DFT results

DD-PBE0 on r2SCAN geometries gives an extra Cu atom in organosilicate glass (SiCOH) whose bridges are one-quarter CH₂ (E_F − E_VBM = E_g/2) (remark: not checked against measurements; the glass is a bond-switching model) a minimum-energy charge state q of 1 e.
r2SCAN+rVV10 on r2SCAN geometries gives an interstitial K atom in a-SiC:H with 42% H (E_F − E_VBM = E_g/2) (remark: not checked against measurements; the glass is a bond-switching model) a minimum-energy charge state q of 1 e.
PBEsol on r2SCAN geometries predicts that an extra Sn atom in hydrogenated amorphous silicon carbonitride (SiCN:H) with 39% H (Fermi level at mid-gap) (remark: not checked against measurements; the glass is a bond-switching model; no lower charge was tried) has a minimum-energy charge state q of 0.00 e.
PBEsol on r2SCAN geometries predicts that an extra Cu atom in amorphous Na2Si2O5 (Fermi level at mid-gap) (remark: not checked against measurements; a learned potential made the glass) has a minimum-energy charge state q of 1 e.
HSE06 on r2SCAN geometries predicts that Ga on Si's site at the C core of the basal 30° Shockley partial in SiC in P63mc (4H polytype, Burgers vector 1/3⟨1-100⟩, line along ⟨11-20⟩, glide plane (0001), core structure: glide set, with its core atoms paired along the line, one defect per 12.3 Å of line) (remark: not checked against measurements) has a most stable charge state at the dislocation core with the Fermi level at mid-gap of -1 e, a ground-state charge of the defect in bulk material away from the dislocation, E_F at the middle of the band gap of -1 e, a charge transition level ε(0/-1) at the dislocation core, relative to the bulk VBM of 0.87 eV and a (0/-1) transition level above the bulk valence band maximum for the defect in bulk material of 0.17 eV.
r2SCAN+rVV10 on r2SCAN geometries predicts that an extra Ru atom in amorphous Si3N4 (Fermi level at mid-gap) (remark: not checked against measurements; a learned potential made the glass; the guest binds to a flaw of the glass in some cells) has a minimum-energy charge state q of 0.00 e.
r²SCAN predicts that K_i in a-Si:H ([H] = 10 at.%) (E_F − E_VBM = E_g/2) (remark: not checked against measurements; a learned potential made the glass) has a minimum-energy charge state q of 1 e.
HSE06 on r2SCAN geometries gives Ni_Ga at an a-type edge threading dislocation in gallium nitride in P6₃mc, no. 186 (Burgers vector 1/3⟨11-20⟩, line along [0001], glide plane (1-100), core structure: 5/7 ring, one defect per 10.4 Å of line) (remark: not checked against measurements) a lowest-formation-energy charge state in the dislocation core, E_F − E_V = 51% of E_g of 1 e, a thermodynamically stable defect charge state in bulk, E_F at 51% of the band gap above the VBM of 0.00 e, a charge transition level ε(+1/0) at the dislocation core, relative to the bulk VBM of 1.68 eV and a (0/-1) transition level above the bulk valence band maximum for the defect in bulk material of 1.67 eV.
HSE06 on r2SCAN geometries predicts that a single interstitial Ru atom in a-La₂O₃ (E_F − E_VBM = E_g/2) (remark: not checked against measurements; a learned potential made the glass) has a minimum-energy charge state q of 3 e.
DD-PBE0 on r2SCAN geometries predicts that an extra Co atom in borosilicate glass with four B to 15 Si (Fermi level at mid-gap) (remark: not checked against measurements; the glass is a bond-switching model) has a minimum-energy charge state q of 1 e.
HSE06 on r2SCAN geometries gives Cr_Ga at the As core of the 30° Shockley partial dislocation in gallium arsenide in F4̄3m, no. 216 (Burgers vector 1/6⟨112⟩, line along ⟨110⟩, glide plane (111), core structure: glide set, with its core atoms paired along the line, one defect per 16.0 Å of line) (remark: not checked against measurements) a most stable charge state at the dislocation core with the Fermi level at mid-gap of -1 e, a ground-state charge of the defect in bulk material away from the dislocation, E_F at the middle of the band gap of -1 e, a (+1/0) transition level above the bulk valence band maximum for the defect in bulk material of 0.09 eV and a (0/-1) transition level above the bulk valence band maximum for the defect in bulk material of 0.62 eV.
r²SCAN predicts that an extra Li atom in porous organosilicate glass (SiCOH) with two methyl groups to three Si (Fermi level at mid-gap) (remark: not checked against measurements; the glass is a bond-switching model) has a minimum-energy charge state q of 1 e.
r2SCAN+rVV10 on r2SCAN geometries gives a single interstitial Na atom in a-TiSi₂O₆ (E_F − E_VBM = E_g/2) (remark: not checked against measurements; a learned potential made the glass) a minimum-energy charge state q of 1 e.
HSE06 on r2SCAN geometries gives As substituting for C at the Lomer dislocation in carbon in Fd3̄m, no. 227 (Burgers vector 1/2⟨110⟩, line along ⟨110⟩, glide plane (001), core structure: 5/7 ring, one defect per 10.1 Å of line) (remark: not checked against measurements; the crystal between the cell's cores is strongly sheared) a most stable charge state at the dislocation core with the Fermi level at mid-gap of 1 e, a ground-state charge of the defect in bulk material away from the dislocation, E_F at the middle of the band gap of 1 e, a charge transition level ε(+1/0) at the dislocation core, relative to the bulk VBM of 2.80 eV, a charge transition level ε(0/-1) at the dislocation core, relative to the bulk VBM of 3.81 eV and a (+1/0) transition level above the bulk valence band maximum for the defect in bulk material of 5.06 eV.
DD-PBE0 on r2SCAN geometries predicts that densified a-SiO₂ with one extra Li atom (E_F − E_VBM = E_g/2) (remark: not checked against measurements; the glass is a bond-switching model) has a minimum-energy charge state q of 1 e.
PBEsol on r2SCAN geometries predicts that an extra Zn atom in amorphous SiO2 of low density (Fermi level at mid-gap) (remark: not checked against measurements; the glass is a bond-switching model; no lower charge was tried) has a minimum-energy charge state q of 0.00 e.
r2SCAN+rVV10 on r2SCAN geometries predicts that an extra Ru atom in amorphous SiO₂ with one OH group per six Si (E_F − E_VBM = E_g/2) (remark: not checked against measurements; the glass is a bond-switching model) has a minimum-energy charge state q of 1 e.
HSE06 on r2SCAN geometries predicts that the silicon vacancy at the 90° Shockley partial dislocation core in silicon in Fd3̄m, no. 227 (Burgers vector 1/6⟨112⟩, line along ⟨110⟩, glide plane (111), core structure: glide set, with the single-period reconstruction, one defect per 15.4 Å of line) (remark: not checked against measurements) has a most stable charge state at the dislocation core with the Fermi level at mid-gap of 0.00 e, a ground-state charge of the defect in bulk material away from the dislocation, E_F at the middle of the band gap of 0.00 e, a (+2/+1) transition level above the bulk valence band maximum for the defect in bulk material of 0.08 eV, a (+1/0) transition level above the bulk valence band maximum for the defect in bulk material of 0.12 eV, a (0/-1) transition level above the bulk valence band maximum for the defect in bulk material of 0.79 eV and a (-1/-2) transition level above the bulk valence band maximum for the defect in bulk material of 0.94 eV.
r2SCAN+rVV10 on r2SCAN geometries predicts that interstitial Na in a-SiN:H with 20 at.% H (E_F − E_VBM = E_g/2) (remark: not checked against measurements; the glass is a bond-switching model; the guest binds to a flaw of the glass in some cells) has a minimum-energy charge state q of 1 e.
r2SCAN+rVV10 on r2SCAN geometries gives a single interstitial Cu atom in a-Ta₂O₅ (E_F − E_VBM = E_g/2) (remark: not checked against measurements; a learned potential made the glass) a minimum-energy charge state q of 2 e.
HSE06 on r2SCAN geometries gives Mg on Cd's site at the Cd core of the 30° Shockley partial in CdTe in F-43m (Burgers vector 1/6⟨112⟩, line along ⟨110⟩, glide plane (111), core structure: glide set, unreconstructed, one defect per 18.5 Å of line) (remark: not checked against measurements) a most stable charge state at the dislocation core with the Fermi level at mid-gap of 0.00 e and a ground-state charge of the defect in bulk material away from the dislocation, E_F at the middle of the band gap of 0.00 e.
r2SCAN+rVV10 on r2SCAN geometries gives a single interstitial Ru atom in a-Ga₂O₃ (E_F − E_VBM = E_g/2) (remark: not checked against measurements; a learned potential made the glass) a minimum-energy charge state q of 3 e.
r2SCAN+rVV10 on r2SCAN geometries gives interstitial Cd in a-SiN:H with 20 at.% H (E_F − E_VBM = E_g/2) (remark: not checked against measurements; the glass is a bond-switching model; no lower charge was tried) a minimum-energy charge state q of 0.00 e.
DD-PBE0 on r2SCAN geometries predicts that interstitial Rb in a-SiN:H with 20 at.% H (E_F − E_VBM = E_g/2) (remark: not checked against measurements; the glass is a bond-switching model; the guest binds to a flaw of the glass in some cells) has a minimum-energy charge state q of 1 e.
r2SCAN+rVV10 on r2SCAN geometries predicts that an added In atom in a-SiBCN (8% H) (E_F − E_VBM = E_g/2) (remark: not checked against measurements; the glass is a bond-switching model; the guest binds to a flaw of the glass in some cells) has a minimum-energy charge state q of 1 e.
r²SCAN predicts that one excess La atom in hydrogenated a-SiCN at 39 at.% H (E_F − E_VBM = E_g/2) (remark: not checked against measurements; the glass is a bond-switching model) has a minimum-energy charge state q of 1 e.
DD-PBE0 on r2SCAN geometries predicts that a single interstitial Ca atom in a-Al₂O₃ (E_F − E_VBM = E_g/2) (remark: not checked against measurements; a learned potential made the glass) has a minimum-energy charge state q of 2 e.
DD-PBE0 on r2SCAN geometries predicts that a single interstitial Mg atom in a-Ta₂O₅ (E_F − E_VBM = E_g/2) (remark: not checked against measurements; a learned potential made the glass) has a minimum-energy charge state q of 2 e.
HSE06 on r2SCAN geometries gives an extra Li atom in amorphous InGaZnO4 (Fermi level at mid-gap) (remark: not checked against measurements; a learned potential made the glass) a minimum-energy charge state q of 1 e.
r²SCAN predicts that a single interstitial Li atom in a-Nb₂O₅ (E_F − E_VBM = E_g/2) (remark: not checked against measurements; a learned potential made the glass) has a minimum-energy charge state q of 1 e.
r²SCAN gives interstitial Na in organosilicate glass (SiCOH) with a CH3/Si ratio of 2/3 (E_F − E_VBM = E_g/2) (remark: not checked against measurements; the glass is a bond-switching model) a minimum-energy charge state q of 1 e.
HSE06 on r2SCAN geometries gives a single interstitial K atom in a-TiSi₂O₆ (E_F − E_VBM = E_g/2) (remark: not checked against measurements; a learned potential made the glass) a minimum-energy charge state q of 1 e.